Calculated properties

CF$_2$C(O)CC(O)O adsorbed on the Cu(111) surface
functional: rev-vdW-DF2
net Bader charge on the adsorbate: -1.40 e
work function change on adsorption (one adsorbate per 0.9 nm²): 0.69 eV
highest harmonic wavenumber of the adsorbate: 1651 cm-1

Ti(cyclo[CCHCHCHCH]) adsorbed on N/Ti-terminated TiN(100)
functional: r²SCAN+rVV10//rev-vdW-DF2
remark: the same calculation in rev-vdW-DF2 missed its lab check
formation energy (against Ti(s), CH4(g) and H2(g)): 6.28 eV

OH- and NH-covered beta-phase Si$_3$N$_4$(0001) (6.0 and 6.0 per nm², respectively), F atom (in HF, which has no bond to the surface; bonded to H; donating an H bond to O) of reacted F2 (split into HF (with H from the slab, with no bond to the surface) and F (on N)), 0.67 nm⁻² coverage
functional: r²SCAN ΔSCF on r²SCAN+rVV10 geometries
remark: not checked against measurements; the surface is metastable, as it has a lower form; other products may be lower
core-level F 1s binding-energy shift (relative to F bonded to F in gaseous F2): -5.06 eV
initial-state part of the F 1s shift (relative to F bonded to F in gaseous F2): -3.73 eV
final-state (screening) part of the F 1s shift (relative to F bonded to F in gaseous F2): -1.33 eV

hydroxylated m-HfO$_2$($\bar{1}$11) with 2.3 terminal and 2.3 bridging OH groups per nm², band of the Hf-O stretch of OH bonded to two Hf (mixed with the skeletal bend at Hf bonded to three Cl and three O; one mode per cell) at the reacting site before the step O-HfCl3* + H2O → O-HfCl2(OH)* + HCl (earlier: HfCl4 binds at O-H and loses Cl as HCl), simulation cell of 1.3 nm²
functional: DFT (PBEsol)
remark: not checked against measurements; less sure, as it couples to atoms that were held
infrared intensity (per cell, field normal to the surface): 1.9 km/mol